Calculated properties

Q: What does DFT-PBEsol give for the (010) surface of TiTaO4 [Cmmm] (13.5 Å film)?
A: The net moment is 0.12 μB per atom.